DFT results

The (100) facet of Co1 La1 Si3 [I4mm, no. 107] (no spin) was studied in r2SCAN meta-GGA, where its surface energy equals 1.3 J/m².

Within r2SCAN+D4, the (0001) surface of Mo3S6I2 [P-62m] is found to have a surface energy of 0.1 J/m².

Within r2SCAN meta-GGA, the (001) facet of Ca1 Hf3 Pd2 [P4/mmm, no. 123] (another cut) is found to have a surface energy of 1.3 J/m².

Within r2SCAN meta-GGA, the (010) surface of CsAuSn2 [Cmcm] is found to have a surface energy of 0.2 J/m².

Within r2SCAN+rVV10, the (301) facet of H1 N1 Th1 [Pnma, no. 62] is found to have a surface energy of 1.3 J/m².

The (10-10) facet of B1 Cs1 N2 Rb2 [P6_3/mmc, no. 194] (another cut) was studied in r2SCAN+rVV10 (remark: may be polar), where its surface energy equals 0.5 J/m².

Within DFT (PBE), the (110) facet of Ge1 La3 [Pm-3m, no. 221] is found to have a surface energy of 0.7 J/m².

Within r2SCAN+rVV10, the (112) surface of Th2CoSi3 [Imm2] (no spin) is found to have a surface energy of 1.6 J/m².

Within r2SCAN+rVV10, the (111) facet of PbFCl-type lanthanum fluorosulfide is found to have a surface energy of 0.9 J/m².

Within r2SCAN meta-GGA, the (210) surface of cubic perovskite SrTaO3 [Pm-3m] is found to have a surface energy of 1.3 J/m².

The (110) facet of Ba3 O1 Te1 [Pnma, no. 62] was studied in r2SCAN+rVV10 (remark: perhaps lowered by a distortion), where its surface energy equals 0.4 J/m².

The (101) facet of L10 TiRh was studied in r2SCAN+rVV10, where its surface energy equals 2.0 J/m².

Within r2SCAN meta-GGA, the (11-20) facet of lanthanum lutetium oxide [R3c, no. 161] (remark: perhaps lowered by a distortion) is found to have a surface energy of 1.1 J/m².

The (01-12) facet of Cu2 P2 Th1 [P-3m1, no. 164] was studied in r2SCAN+rVV10, where its surface energy equals 1.0 J/m².

Within r2SCAN+rVV10, the (0001) surface of CsPt2Pb [P63/mmc] is found to have a surface energy of 0.3 J/m².

Within r2SCAN meta-GGA, the (01-11) facet of neodymium oxyselenide [P-3m1, no. 164] is found to have a surface energy of 0.7 J/m².

The (100) facet of Nb3 O3 Y1 [Pm-3m, no. 221] was studied in r2SCAN meta-GGA, where its surface energy equals 1.4 J/m².

Within r2SCAN meta-GGA, the (001) facet of Ag1 Ba2 Ge1 [Amm2, no. 38] is found to have a surface energy of 0.3 J/m².

Within r2SCAN meta-GGA, the (10-11) facet of P1 Pt1 Sr1 [P-6m2, no. 187] is found to have a surface energy of 0.8 J/m².

The (111) surface of ThAuAs [P4/nmm] was studied in r2SCAN+rVV10, where its surface energy equals 1.1 J/m².

The (111) facet of Al1 Au2 Hf1 [Fm-3m, no. 225] (another cut) was studied in r2SCAN+rVV10, where its surface energy equals 1.5 J/m².

Within r2SCAN+rVV10, the (010) facet of Al2 Li1 Pt2 Ra1 [Cmmm, no. 65] is found to have a surface energy of 0.6 J/m².

The (001) surface of KYNi4Ge4 [P4/mmm] (no spin) was studied in r2SCAN meta-GGA, where its surface energy equals 0.5 J/m².

The (001) surface of Ti3Ge3Sb2S [P21/m] was studied in r2SCAN meta-GGA, where its surface energy equals 0.6 J/m².

The (331) facet of Na1 Pd2 Sc1 [Fm-3m, no. 225] was studied in DFT (PBE), where its surface energy equals 0.8 J/m².

Within r2SCAN+rVV10, the (111) facet of Au1 In1 [Cmcm, no. 63] is found to have a surface energy of 0.8 J/m².

Within r2SCAN+rVV10, the (111) facet of Li1 Ru1 Sc2 [Fm-3m, no. 225] is found to have a surface energy of 1.4 J/m².

Within DFT (PBE), the (111) facet of Lu1 Zr3 [Pm-3m, no. 221] is found to have a surface energy of 1.3 J/m².

The (100) facet of N1 O2 Ti1 Y1 [Cc, no. 9] was studied in r2SCAN meta-GGA, where its surface energy equals 1.6 J/m².

The (10-11) facet of As4 Li1 Rh6 [P-6m2, no. 187] (another cut) was studied in r2SCAN meta-GGA, where its surface energy equals 1.3 J/m².

The (410) facet of Ba1 Li2 O2 [Pnma, no. 62] was studied in r2SCAN meta-GGA, where its surface energy equals 0.6 J/m².

Within r2SCAN meta-GGA, the (001) facet of Au1 Hf2 [I4/mmm, no. 139] is found to have a surface energy of 1.6 J/m².